Computed values

Compound & Case & Functional & Remark & kt2 (electromechanical coupling) [%] \\
\hline
zinc- and zirconium-codoped wurtzite Al$_{0.75}$Sc$_{0.25}$N, with 4.17% and 4.17% of cation sites occupied, respectively & zero external stress, random alloy modelled by one Al$_{32}$Sc$_{12}$Zr$_{2}$Zn$_{2}$N$_{48}$ SQS & hybrid DFT (HSE06) & the same calculation in r2SCAN+rVV10 missed its lab check & 18.0 \\
zinc- and tungsten-codoped wurtzite GaN, with 12.5% and 4.17% of cation sites occupied, respectively & zero external stress, random alloy modelled by one Ga$_{40}$Zn$_{6}$W$_{2}$N$_{48}$ SQS & DFT-PBEsol & not checked against measurements & 1.5 \\
B-doped wurtzite GaN with B on 6.25% of cation sites & zero external stress, random alloy modelled by one Ga$_{45}$B$_{3}$N$_{48}$ SQS & DFT-PBEsol & not checked against measurements & 1.1 \\
Mg-doped wurtzite ZnO with Mg on 33.3% of cation sites & (0001) film, equibiaxial strain +2%, one SQS realization, cell contents Zn$_{32}$Mg$_{16}$O$_{48}$ & r²SCAN+rVV10 & not checked against measurements & 23.4 \\
Gd-doped wurtzite GaN with Gd on 33.3% of cation sites & (0001) film, equibiaxial strain -2%, one SQS realization, cell contents Ga$_{32}$Gd$_{16}$N$_{48}$ & DFT (LDA) & not checked against measurements & 3.4 \\
magnesium- and silicon-codoped wurtzite GaN, with 16.7% and 16.7% of cation sites occupied, respectively & (0001) film, equibiaxial strain 0%, one SQS realization, cell contents Ga$_{32}$Mg$_{8}$Si$_{8}$N$_{48}$ & DFT-PBEsol & not checked against measurements & 2.4 \\
wurtzite Al0.75Sc0.25N with La on 16.7% of the cation sites & (0001) film at -3% biaxial strain, one quasi-random Al28Sc12La8N48 cell & DFT-PBEsol & the same calculation in r2SCAN+rVV10 missed its lab check & 4.2 \\
magnesium- and titanium-codoped wurtzite AlN, with 12.5% and 12.5% of cation sites occupied, respectively & zero external stress, random alloy modelled by one Al$_{36}$Mg$_{6}$Ti$_{6}$N$_{48}$ SQS & r²SCAN+rVV10 & this method missed its lab check & 12.2 \\
magnesium- and titanium-codoped wurtzite AlN, with 16.7% and 16.7% of cation sites occupied, respectively & zero external stress, random alloy modelled by one Al$_{32}$Mg$_{8}$Ti$_{8}$N$_{48}$ SQS & DFT (r2SCAN) & the same calculation in r2SCAN+rVV10 missed its lab check & 10.9 \\
beryllium- and titanium-codoped wurtzite GaN, with 12.5% and 12.5% of cation sites occupied, respectively & zero external stress, random alloy modelled by one Ga$_{36}$Be$_{6}$Ti$_{6}$N$_{48}$ SQS & hybrid DFT (HSE06) & not checked against measurements & 2.4 \\
lithium- and scandium-codoped wurtzite ZnO, with 4.17% and 4.17% of cation sites occupied, respectively & zero external stress, random alloy modelled by one Zn$_{44}$Li$_{2}$Sc$_{2}$O$_{48}$ SQS & DFT-PBEsol & not checked against measurements & 8.3 \\
wurtzite GaN with Lu on 8.33% of the cation sites & (0001) film at -2% biaxial strain, one quasi-random Ga44Lu4N48 cell & DFT (r2SCAN) & not checked against measurements & 1.0 \\
wurtzite-type Al$_{0.75}$Sc$_{0.25}$N containing Si at 6.25% of cation sites and charge-balancing cation vacancies at 2.08% of cation sites & (0001) film, equibiaxial strain +3%, one SQS realization, cell contents Al$_{32}$Sc$_{12}$Si$_{3}$N$_{48}$ & DFT (r2SCAN) & the same calculation in r2SCAN+rVV10 missed its lab check; functionals disagree widely & 31.1 \\
calcium- and silicon-codoped wurtzite AlN, with 12.5% and 12.5% of cation sites occupied, respectively & zero external stress, random alloy modelled by one Al$_{36}$Ca$_{6}$Si$_{6}$N$_{48}$ SQS & r²SCAN+rVV10 & this method missed its lab check & 6.7 \\
sodium- and indium-codoped wurtzite ZnO, with 8.33% and 8.33% of cation sites occupied, respectively & zero external stress, random alloy modelled by one Zn$_{40}$Na$_{4}$In$_{4}$O$_{48}$ SQS & hybrid DFT (HSE06) & not checked against measurements & 9.1 \\
La-doped wurtzite GaN with La on 8.33% of cation sites & (0001) film, equibiaxial strain 0%, one SQS realization, cell contents Ga$_{44}$La$_{4}$N$_{48}$ & DFT (r2SCAN) & not checked against measurements & 1.9 \\
calcium- and titanium-codoped wurtzite AlN, with 8.33% and 8.33% of cation sites occupied, respectively & (0001) film, equibiaxial strain +1%, one SQS realization, cell contents Al$_{40}$Ca$_{4}$Ti$_{4}$N$_{48}$ & r²SCAN+rVV10 & this method missed its lab check & 11.6 \\
wurtzite AlN with Mg on 8.33% of the cation sites and Ti on 8.33% of the cation sites & (0001) film at +1% biaxial strain, one quasi-random Al40Mg4Ti4N48 cell & DFT (r2SCAN) & the same calculation in r2SCAN+rVV10 missed its lab check & 12.6 \\
wurtzite ZnO with Na on 4.17% of the cation sites and Y on 4.17% of the cation sites & stress-free, one quasi-random Zn44Na2Y2O48 cell & DFT (r2SCAN) & not checked against measurements & 11.7 \\
calcium- and zirconium-codoped wurtzite Al$_{0.75}$Sc$_{0.25}$N, with 2.08% and 2.08% of cation sites occupied, respectively & zero external stress, random alloy modelled by one Al$_{34}$Sc$_{12}$ZrCaN$_{48}$ SQS & DFT (LDA) & the same calculation in r2SCAN+rVV10 missed its lab check & 19.2 \\
Gd-doped wurtzite Ga$_{0.75}$Sc$_{0.25}$N with Gd on 4.17% of cation sites & zero external stress, random alloy modelled by one Ga$_{34}$Sc$_{12}$Gd$_{2}$N$_{48}$ SQS & DFT (LDA) & not checked against measurements & 9.6 \\
magnesium- and tantalum-codoped wurtzite AlN, with 25% and 12.5% of cation sites occupied, respectively & zero external stress, random alloy modelled by one Al$_{30}$Mg$_{12}$Ta$_{6}$N$_{48}$ SQS & DFT (r2SCAN) & the same calculation in r2SCAN+rVV10 missed its lab check & 14.1 \\
calcium- and hafnium-codoped wurtzite GaN, with 16.7% and 16.7% of cation sites occupied, respectively & (0001) film, equibiaxial strain +2%, one SQS realization, cell contents Ga$_{32}$Ca$_{8}$Hf$_{8}$N$_{48}$ & DFT (r2SCAN) & not checked against measurements & 11.3 \\
Sc-doped wurtzite GaN with Sc on 41.7% of cation sites & zero external stress, random alloy modelled by one Ga$_{28}$Sc$_{20}$N$_{48}$ SQS & DFT (LDA) & not checked against measurements & 15.2 \\
wurtzite-type Al$_{0.75}$Sc$_{0.25}$N containing Si at 12.5% of cation sites and charge-balancing cation vacancies at 4.17% of cation sites & zero external stress, random alloy modelled by one Al$_{28}$Sc$_{12}$Si$_{6}$N$_{48}$ SQS & r²SCAN+rVV10 & this method missed its lab check & 14.4 \\
wurtzite-type ZnO & (0001) layer biaxially strained by -3% & DFT-PBEsol & not checked against measurements & 3.4 \\
magnesium- and niobium-codoped wurtzite GaN, with 33.3% and 16.7% of cation sites occupied, respectively & zero external stress, random alloy modelled by one Ga$_{24}$Mg$_{16}$Nb$_{8}$N$_{48}$ SQS & DFT (r2SCAN) & not checked against measurements & 10.0 \\
strontium- and titanium-codoped wurtzite GaN, with 12.5% and 12.5% of cation sites occupied, respectively & zero external stress, random alloy modelled by one Ga$_{36}$Sr$_{6}$Ti$_{6}$N$_{48}$ SQS & DFT (r2SCAN) & not checked against measurements & 2.0 \\
Be-substituted wurtzite Al$_{0.75}$Sc$_{0.25}$N, 6.25% on cation sites, with 2.08% of N sites vacant to compensate & zero external stress, random alloy modelled by one Al$_{33}$Sc$_{12}$Be$_{3}$N$_{47}$ SQS & r²SCAN+rVV10 & this method missed its lab check & 14.8 \\
wurtzite AlN with Si on 12.5% of the cation sites and compensating vacancies on 4.17% of the cation sites & stress-free, one quasi-random Al40Si6N48 cell & DFT (LDA) & the same calculation in r2SCAN+rVV10 missed its lab check & 8.3 \\
magnesium- and hafnium-codoped wurtzite AlN, with 16.7% and 16.7% of cation sites occupied, respectively & (0001) film, equibiaxial strain +3%, one SQS realization, cell contents Al$_{32}$Mg$_{8}$Hf$_{8}$N$_{48}$ & r²SCAN+rVV10 & this method missed its lab check & 38.7 \\
B-doped wurtzite GaN with B on 16.7% of cation sites & (0001) film, equibiaxial strain -1%, one SQS realization, cell contents Ga$_{40}$B$_{8}$N$_{48}$ & DFT (r2SCAN) & not checked against measurements; functionals disagree widely & 0.0 \\